Calculated properties

At the hybrid DFT (HSE06) level, Si-vacancy-assisted migration of Si-site As in 3C-SiC (F4̄3m) (path: the lowest for long-range travel, charge 0) (remark: a rival form or path lies close; not checked against measurements) shows a migration volume (positive if pressure raises the barrier) of 10.5 Å^3, a strain derivative of the migration barrier for biaxial strain in the (001) plane (tensile positive), minimum over orientations of -302 meV/%, a highest slope of migration energy vs. tensile biaxial strain in the (001) plane among hop orientations of -40 meV/%, a min. dE_m/dε over orientations (uniaxial stress ∥ [110], tensile ε > 0) of -162 meV/% and a highest change in migration barrier per unit tensile strain over all orientations, uniaxial stress along [110] of 50 meV/%. At the hybrid DFT (HSE06) level, I on Te's site in zinc-blende CdTe (F-43m) (with the pure elements as reservoirs) (remark: not checked against measurements) shows an energy of defect formation with the Fermi level at the gap centre of 0.02 eV, a lowest-formation-energy charge state at midgap of 1 e and a formation energy E_f of the defect with charge +1 for a Fermi level at the top of the valence band of -0.77 eV. According to r2SCAN on HSE06 geometries, a substitutional Pb impurity at the Al site in α-Al₂O₃ (charge 0, spin 1/2, about C3 symmetry, nucleus: Al with 6 O at 1.83 to 2.01 Å, 3.37 Å from the atom with the most spin, mean of 3 alike) has a ²⁷Al nuclear quadrupole coupling constant (NQCC) of -5.96 MHz and a net spin within the atom's Voronoi cell of -0.001 electrons. At the r2SCAN on r2SCAN+rVV10 geometries level, one N2 molecule in amorphous Sc2O3 (at one cell's bottleneck, in a ring of 5 Sc and 5 O atoms, centred 1.62 Å from the nearest atom of the undisturbed glass, closest contact N to O 2.15 Å) (remark: not checked against measurements; a learned potential made the glass; bonds of the glass change; for the intact gas, which may also react with the glass; the gas is partly an ion, which semilocal DFT favours; a lower path may be missing) shows an energy barrier for permeation from the gas phase to the highest saddle point on the most favourable path through the glass of 4.45 eV and a migration barrier from the lowest-energy site to the highest saddle point on the most favorable path through the glass of 3.02 eV. According to hybrid DFT (HSE06), a pair made of a substitutional Si impurity at the Hf site and a substitutional Sr impurity at the Hf site in monoclinic HfO₂ (charge -1, spin 1/2, about C1 symmetry, nucleus: O with 1 O at 2.08 Å and 3 Hf at 2.10 to 2.16 Å, with the most spin) (remark: this charge is never the stable one) has an isotropic hyperfine interaction with the oxygen-17 nucleus of -79.7 MHz, an axial component of the ¹⁷O hyperfine tensor, (A∥ − A_iso)/2 of -83.2 MHz, a CQ(¹⁷O) of -6.91 MHz, a quadrupole asymmetry parameter of 0.21, a net spin within the atom's Voronoi cell of 0.503 electrons and a PAW-sphere s spin population of the atom of 0.013 electrons. According to CCSD(T)//ωB97X-D3(BJ), the gas-phase dissociative ionization e⁻ + AlCl2(Me-amd) → AlCl(Me-amd)⁺ + Cl + 2 e⁻ (Me-amd: N,N'-dimethylacetamidinato) (remark: not checked against measurements) has a 0 K thermochemical limit for the reaction of 10.90 eV. According to DFT (PBEsol), the band of the antisymmetric C-H stretch of CH3 bonded to N (the lower in wavenumber of 2 such; 6 modes per cell) at the reacting site after the step C-H* + Hf(NMe2)4 → C-Hf(NMe2)3* + HNMe2 on diamond (111) face with all top-layer carbon atoms singly terminated by hydrogen (cell area 0.9 nm²) (remark: not checked against measurements; the product may have lower forms) has an infrared band strength per cell for out-of-plane polarisation of 100 km/mol. At the r2SCAN ΔSCF on r2SCAN+rVV10 geometries level, a surface O atom (bonded to 2 Ti, and to Si of the adsorbate; 0.1 Å above the adsorbate-free surface's top heavy atom) beside the adsorbed product of the step SiH3(NiPr2) → SiH3* + NiPr2* on bare rutile TiO2(110) (coverage 0.87 per nm²) (remark: its lab check passed, but had no case like this; the product may have lower forms) shows an O 1s binding energy (referenced to the vacuum level of the adsorbate-free surface, calibrated to one measured line) of 536.82 eV, an O 1s BE shift from the substrate signal of 0.76 eV, an O 1s core-level shift excluding final-state screening, relative to the same line of the substrate of -0.10 eV and an O 1s core-level shift from the substrate line (final-state part only) of 0.86 eV. According to PBEsol ΔSCF on r2SCAN geometries, a pair made of a substitutional Y impurity at the Al site and an Al monovacancy in wurtzite AlN (P6₃mc) (charge -3, atom: Al with 4 N at 1.77 to 1.92 Å, 3.2 Å from the defect) (remark: such values missed their lab check, which had only other elements) has an Al 2p binding energy shift with respect to the pristine bulk of -1.66 eV. At the binary-encounter-Bethe (BEB) theory on G0W0 levels//ωB97X-D3(BJ) level, gaseous HfCl3(OAc) (name: (acetato)trichlorohafnium) (remark: not checked against measurements) shows a total ionization cross section at an incident electron energy of 100 eV of 20.7 Å², a total ionization cross section at an incident electron energy of 200 eV of 16.6 Å², a total ionization cross section at an incident electron energy of 500 eV of 9.82 Å² and a total ionization cross section at an incident electron energy of 1000 eV of 5.97 Å². According to one-shot HSE06 on r2SCAN+rVV10 orbitals and geometries, a slab model of the monoclinic Hf₀.₅Zr₀.₅O₂ (1̄11) surface (P21/c, free-standing, 6 cation layers) (Hf and Zr in alternate planes, 2×1 cell, bare, doped with 2 Y for Hf and 1 O vacancy per 88 Å² cell, dopants in the outermost cation layer) (remark: not checked against measurements; the k-mesh can miss a band edge) has an IP (surface near the dopants) of 7.05 eV, an ionisation potential of the surface furthest from the dopants of 7.59 eV, a surface electron affinity on the side of the slab closer to the dopants of 1.90 eV, a surface electron affinity on the side of the slab furthest from the dopant atoms of 2.44 eV and a theoretical band gap Eg (counting any surface states) of 5.15 eV. At the r2SCAN+rVV10//rev-vdW-DF2 level, H atom transfer from adsorbed CH₃N(CH₃)CH₂CH₂ to the Al-terminated Ni₂Al₃(101̄1) surface, leaving CH₃N(CH₃)CHCH₂* (remark: the same calculation in rev-vdW-DF2 missed its lab check; the barrier may be too low, as DFT didn't follow the whole path) shows an energy barrier for the surface reaction from the adsorbed initial state of 1.44 eV. At the r2SCAN-D4//ωB97X-D3(BJ) level, gaseous LaH(NMe2)2 (name: bis(dimethylamido)hydridolanthanum) (remark: not checked against measurements) shows a vertical IE of 6.91 eV, an adiabatic ionisation potential (AIP) of 6.56 eV, a VEA of 0.41 eV, an electron affinity E(optimized neutral) − E(optimized anion) of 0.47 eV and a vertical detachment energy of the anion of 0.57 eV. According to hybrid DFT (HSE06), Sc on Hf's site next to Si on Hf's site in HfZrO4 (Pc) (polar orthorhombic phase, Hf and Zr in alternate (001) planes, charge 0, spin 1/2, about C1 symmetry, nucleus: Zr with 7 O at 2.01 to 2.50 Å, 2.5 Å from the atom with the most spin) (remark: a lower, rearranged state exists; the isotropic part is numerically unsure by about 3 MHz; the isotropic part lacks core polarization) has an A(⁹¹Zr) principal value (smallest in magnitude) of 1.69 MHz, a zirconium-91 principal hyperfine coupling (intermediate in magnitude) of 2.68 MHz and a largest-magnitude principal value of the ⁹¹Zr hyperfine tensor of 2.82 MHz. According to DFT (PBEsol), the band of the Si-N stretch of NH2 bonded to Hf and Si (one mode per cell) at the reacting site after the step N-Hf(NH2)(NEtMe)2* + NH3 → N-Hf(NH2)2(NEtMe)* + HNEtMe (earlier: Hf(NEtMe)4 binds at N-H and loses NEtMe as HNEtMe, then NH3 replaces the grafted group's NEtMe with NH2, releasing HNEtMe) on β-Si₃N₄(0001) surface terminated with 6.0 NH₂ and 6.0 NH per nm² (cell area 1.5 nm²) (remark: not checked against measurements; the product may have lower forms; rough, from few k-points) has a per-cell infrared absorption intensity summed over x and y in the surface plane of 2.2 km/mol. According to DFT (PBEsol), the band of the symmetric Si-C stretch of C bonded to four Si (mixed with the motion of the slab's own bonds; skeletal bend at C bonded to four Si; one mode per cell) at the reacting site after the step SiH2Cl2(g) → SiHCl2* + H* (at the two atoms of one dimer (bare Si and bare C)) on bare silicon (001) surface with a 2×1 reconstruction (cell area 2.4 nm²) (remark: the product may have lower forms) has a mean bond distance of the stretching bonds of 1.959 Å. According to r2SCAN+rVV10//rev-vdW-DF2, solid In3(C2H6Sb)3(Me)6 (C2H6Sb has SMILES [CH3][Sb-][CH3]) (4 formula units per primitive cell of the P21/c molecular crystal) (remark: the same calculation in rev-vdW-DF2 missed its lab check on differences between like compounds; melting and decomposition are ignored; a very soft mode may overstate the entropy and pressure) has a log10 VP (Pa, 100 °C) of 0.5. At the HISS level, a regular Si-Si bond with added O near the SiO₂/Si(001) interface (model 2) (1.9 Å on the silicon side of interface no. 1) (remark: one site in one model; not checked against measurements) shows an energy of the passivation reaction with respect to free O₂ molecules, for a Fermi level at the center of the Si bandgap (negative values exothermic) of -4.90 eV and a passivation energy using H₂O, liberating H₂, negative when exothermic, with EF at gap centre of Si of -2.14 eV. At the hybrid DFT (HSE06) level, a vacant As site near the interface of Al₂O₃ with As-terminated GaAs(001) (3.6 Å into the GaAs from interface 1, the upper As-terminated (001) face of GaAs against Al2O3, at a site bonded to 4 Ga) (remark: one site in one model; a metastable level; this method missed its lab check) shows a defect transition level (+3/+2) above EV of GaAs of 0.23 eV, an EC − Et (+3/+2, GaAs) of 1.02 eV, a +3/+2 CTL referenced to the VBM of amorphous Al₂O₃ of 4.19 eV and a depth of the (+3/+2) defect level below the conduction band edge of amorphous Al₂O₃ of 1.24 eV. At the DFT (r2SCAN) level, S substituting for Mo at the coincidence interface of tetragonal MoSi2(110) with O-terminated α-quartz SiO2(0001) (one solute atom per 1.59 nm², matched at 9:7 surface cells, rotated by 19°, SiO2 strained by 4.4% and 4%) (remark: this method missed its lab check; an idealized interface, with no sites tried inside the SiO2; the partner has distorted; the conductor would break within itself first; the fracture surfaces are metastable; the bare oxygen-rich face may have a lower form) shows an effect of solute on work of separation, per solute atom, Rice-Wang (positive = cohesion-enhancing, negative = embrittling), MoSi₂-side fracture surface carrying the solute of -1.23 eV and a shift in the work of separation per unit interface area due to segregation, for cleavage leaving the solute on MoSi₂ of -0.12 J m-2. At the hybrid DFT (HSE06) level, a Ge vacancy near the SiO₂/strained Si₀.₅Ge₀.₅(001) interface (in-plane lattice parameter of Si) (in the Si₀.₅Ge₀.₅, 9.1 Å away from interface 2, site bonded to 2 germanium and 2 silicon atoms) (remark: one site in one model) shows a spin-only total magnetic moment of the supercell, charge state 0 of 0.00 μB and a shortest Si–Ge separation across the vacancy, charge state 0 of 2.85 Å. According to PBEsol on rescaled r2SCAN geometries, the N-N pair (interstitial N) in Rh (Fm-3m) (108-site supercell, 2.88 Å apart, sharing 2 host neighbours, each N beside 6 Rh) (remark: not checked against measurements) has an Eb (positive if bound) of -0.246 eV. At the ωB97X-D3(BJ) level, the gas-phase formation of Sn(NH₂)₂ and HCl from Sn(NH₂)Cl and NH₃ by protonolysis shows a r(Sn–N) for the bond formed in the first product of 2.01 Å, a Mayer bond order (MBO) of the newly formed Sn–N bond in the first product of 0.95, a q_Hirshfeld(Sn) in product 1 of 0.38 e, a new H–Cl bond length in the second product of 1.28 Å and a Mayer bond order (MBO) of the newly formed H–Cl bond in the second product of 0.99. At the DFT (PBEsol) level, Mn_Ta at a ⟨100⟩-type edge dislocation in Ta (Im3̄m) (b = ⟨100⟩, ξ ∥ ⟨011⟩, (011) glide plane, defect repeated periodically every 9.3 Å along the line) shows a nearest-neighbor distance of Mn at the dislocation core of 2.48 Å, a q_Löwdin(Mn) at the dislocation core of 0.33 e, a lowest-energy site to core center distance of 1.3 Å and an excess Voronoi volume of its most stable site in the clean dislocation core of -9.6 %.